Formula & Symmetry & Method & Remark & BAs–BN mixing energy (P63mc endmembers as reference) [meV per atom] \\
\hline
B2AsN & Cm & WC & doubtful: it includes the strain energy of another functional's geometry & 502.7 \\